polar orthorhombic (Pca21) Hf0.5Zr0.5O2 with Sm on 6.25% of the cation sites and compensating vacancies on 1.56% of the O sites, stress-free, one quasi-random Hf15Zr15Sm2O63 cell / LDA / one third of the trace of the static dielectric tensor at fixed strain: 23.2 / clamped static relative permittivity along a (long axis): 20.2 / clamped static relative permittivity along b: 24.7 / low-frequency dielectric constant along [001], the polar axis, at constant strain: 24.6
surface reaction AlH(CH₃)₂* + CuI* ⟶ AlH(CH₃)₂I* + Cu* on the Al-terminated (001) slab of θ-phase CuAl₂ / rev-vdW-DF2 (remark: the surface itself rearranges) / copper-iodine distance in the activated complex (bond being broken): 3.37 Å / length of the forming Al-I bond in the transition state: 3.10 Å / modulus of the imaginary harmonic frequency of the transition structure on a rigid slab: 21 cm⁻¹ / net QTAIM charge on the adsorbate in the transition state: -1.94 e / ZPE correction to the forward barrier: 0.01 eV
non-crystalline InGaZnO₄, O atom (neighbours Ga at 1.83 Å (which has 4 O), Zn at 1.90 Å (4 O), In at 2.17 Å (5 O)), quenched sample no. 4, free of defects / LAK ΔSCF on r2SCAN geometries (remark: not checked against measurements; a learned potential made the glass) / O 1s binding energy relative to the average for oxygen in the defect-free film: 0.23 eV
interstitial B at the Σ5 (310)[001] symmetric tilt grain boundary in L12 Al3Sc, 0.95 solute atoms per nm² / PBEsol (remark: not checked against measurements) / segregation energy from the same sort of site in bulk Al₃Sc (negative if bound) at the most stable site: -1.01 eV
an O vacancy with added N near the interface of amorphous HfO2 on monolayer WSe2, 2.0 Å into the amorphous HfO2 from interface 1 / r2SCAN+rVV10 (remark: one site in one model; the defect moves or rebonds away from this site; includes a wider rearrangement of the stack; a lower structure may be missing; not checked against measurements) / passivation reaction energy (negative if exothermic) exchanging atoms with N2 molecules (Fermi level at mid-gap of monolayer WSe2): -1.18 eV / passivation reaction energy (negative if exothermic) from NH3, releasing 3/2 H2 (Fermi level at mid-gap of monolayer WSe2): -0.18 eV
CpIr(CO)2–purge–Si₃H₈–purge sequence for thermal ALD of IrSi on the Si-terminated IrSi(011) substrate (lattice constants b < a < c), doses: 10 Pa for 2 s then 100 Pa for 10 s, with 5 s purges / a mean-field microkinetic model on optB88-vdW//rev-vdW-DF2 (worse than guessing on published processes) (remark: this model missed its lab check; growth from the precursor alone may be false; the precursor already loosens a ligand as it lands; the model has no sink for the precursor's carbon, so any that stays limits growth; no growth of IrSi, with solid C favoured; that may be false, as this functional puts deposition too far uphill; not yet steady) / net growth per cycle (GPC) of Ir at 200 °C: 0.013 atoms/nm² / net growth per cycle (GPC) of Si at 200 °C: 0.021 atoms/nm²
wurtzite GaN [No. 186], Sb replacing N (Sb(N)), total magnetic moment 2 μB for q = +2 and 1 μB for q = +1 / HISS (remark: the spin is unsure; this method missed its lab check) / (2+/+) CTL above the VBM: 0.77 eV / (2+/+) CTL below the CBM: 3.29 eV
wurtzite AlN with Sb on 16.7% of the cation sites, stress-free, one quasi-random Al40Sb8N48 cell / LDA (remark: not checked against measurements) / a-axis lattice parameter: 3.168 Å / c: 5.101 Å